With DFT (PBEsol), we obtain for LuTaO4 [Pmn21] (on the lattice of ScTaO4) an average electron effective mass of 1.01 m₀. With rev-vdW-DF2, we obtain for GaAlBN3 [Cm, monoclinic] (at 8 GPa) an average electron effective mass of 0.59 m₀. With DFT (PBEsol), we obtain for Rb6ClBr5 [C2/m, monoclinic] ((100) plane strained biaxially by +1%) an average electron effective mass of 0.32 m₀. Calculations on CaPdBr6 [R-3] with DFT (PBE) (remark: doubtful) yield an average electron effective mass of 2.52 m₀. With DFT (PBEsol), we obtain for Cd2ZnSSe2 [I-4m2, tetragonal] an average electron effective mass of 0.07 m₀. Calculations on Cs2PbGeO4 [C2, monoclinic] with mBJ (remark: doubtful) yield an average electron effective mass of 1.32 m₀. With revPBE+D3(BJ), we obtain for PbSiBr6 [C2] (remark: doubtful) an average electron effective mass of 1.66 m₀. Calculations on SrSnS3 [Pnma, orthorhombic] (under uniaxial strain of +3% in the [100] direction) with DFT (PBE) yield an average electron effective mass of 0.53 m₀. With DFT (PBEsol), we obtain for YSc2In2N5 [R-3m] (+2% uniaxial strain along [1-100], other dimensions held) (remark: doubtful) an average electron effective mass of 0.57 m₀. With DFT (PBE), we obtain for HgTiO3 [R-3c] (-2% uniaxial strain along [1-100]) an average electron effective mass of 0.43 m₀. Calculations on SnSi3Ge4 [P-4m2, tetragonal] with GFN1-xTB (tight binding) (remark: doubtful: the gap is so narrow that the bands may be inverted) yield an average electron effective mass of 0.28 m₀. Calculations on CsLiI2 [P-3m1] with r2SCAN meta-GGA yield an average electron effective mass of 0.42 m₀.